Simulation summary

Q: What does r2SCAN meta-GGA give for Ni₂AsSe (P-6m2, no. 187)?
A: The bulk modulus is 134 GPa.

Q: What does r2SCAN meta-GGA give for LiNa₂K₃AsP₁₇ (P1, no. 1)?
A: The bulk modulus is 16 GPa.

Task: estimate the r2SCAN meta-GGA result for Mg₂BN₂Cl (R-3m, no. 166).
Answer: bulk modulus 83 GPa

Q: What does r2SCAN+rVV10 give for AlSi8As (R3m)?
A: The bulk modulus is 93 GPa.

Q: What does r2SCAN meta-GGA give for SiO₂ (C2/m, no. 12)?
A: The bulk modulus is 86 GPa.
In the lab, SiO2 (amorphous, silica glass) shows a bulk modulus of 37 GPa.

Q: What does r2SCAN meta-GGA give for V₂S₅ (Fdd2, no. 43)?
A: The bulk modulus is 7 GPa.

Q: What does r2SCAN+rVV10 give for ordered MoTe₁.₅Se₀.₅ (P6₃/mmc, no. 194)?
A: The bulk modulus is 41 GPa.

Task: estimate the r2SCAN+rVV10 result for SnBaTl₂Te₄ (Pnma, no. 62).
Answer: bulk modulus 21 GPa

Q: What does r2SCAN+rVV10 give for ordered In₀.₂₅Al₀.₇₅Sb (P-43m, no. 215)?
A: The bulk modulus is 54 GPa.

Q: What does r2SCAN meta-GGA give for chalcopyrite SnZnN₂?
A: The bulk modulus is 152 GPa.

Task: estimate the r2SCAN meta-GGA result for Co₂V₃PN (P3m1, no. 156).
Answer: bulk modulus 170 GPa

Q: What does r2SCAN meta-GGA give for WLaB₄ (Pbam, no. 55)?
A: The bulk modulus is 202 GPa.

Task: estimate the r2SCAN+rVV10 result for CoAsTe (P2₁3, no. 198).
Answer: bulk modulus 120 GPa

Q: What does r2SCAN meta-GGA give for Ca3BeO (Pm-3m)?
A: The bulk modulus is 52 GPa.

Q: What does r2SCAN+rVV10 give for Al₃AgAs₂Te₂ (P-4m2, no. 115)?
A: The bulk modulus is 62 GPa.

Task: estimate the r2SCAN meta-GGA result for Be₃Au₄ (I4/mmm, no. 139).
Answer: bulk modulus 148 GPa

Q: What does r2SCAN meta-GGA give for Zn₆La₂Si₃ (P-62m, no. 189)?
A: The bulk modulus is 87 GPa.

Q: What does r2SCAN meta-GGA give for Be6Al6C3Se5S4 (P-4m2)?
A: The bulk modulus is 101 GPa.

Task: estimate the r2SCAN+D4 result for GeBr₂Cl₂ (F-43m, no. 216).
Answer: bulk modulus 4 GPa

Q: What does r2SCAN meta-GGA give for β-KSiH₃ (Pnma, no. 62)?
A: The bulk modulus is 13 GPa.

Task: estimate the DFT (PBEsol) result for Re₂Ti₃Ge₃ (P6₃/mcm, no. 193).
Answer: bulk modulus 193 GPa

Task: estimate the r2SCAN meta-GGA result for ScTi2W2MoC6 (P63/mmc).
Answer: bulk modulus 305 GPa

Q: What does r2SCAN+rVV10 give for CdHg₂Cs₂GeTe₆ (C2/c, no. 15)?
A: The bulk modulus is 22 GPa.

Q: What does DFT (PBEsol) give for NbCoB4 (Cmmm)?
A: The bulk modulus is 292 GPa.

Task: estimate the r2SCAN+D4 result for Bi₃Sb₄ (R-3m, no. 166).
Answer: bulk modulus 58 GPa

Q: What does DFT (PBEsol) give for MgTb₂Ge₂H (P4/mbm, no. 127)?
A: The bulk modulus is 87 GPa.

Q: What does r2SCAN+U give for MnSO4 (Cmcm)?
A: The bulk modulus is 68 GPa.

Task: estimate the r2SCAN meta-GGA result for SrYTi2O6 (Pmn21).
Answer: bulk modulus 192 GPa

Task: estimate the r2SCAN+rVV10 result for RuZrTe (F-43m, no. 216).
Answer: bulk modulus 156 GPa

Q: What does DFT (PBEsol) give for Th₂YH₆ (Immm, no. 71)?
A: The bulk modulus is 94 GPa.

Q: What does r2SCAN meta-GGA give for WSi₂N₄ (P6₃/mmc, no. 194)?
A: The bulk modulus is 112 GPa.

Task: estimate the r2SCAN+rVV10 result for OsAsS (Pbca, no. 61).
Answer: bulk modulus 195 GPa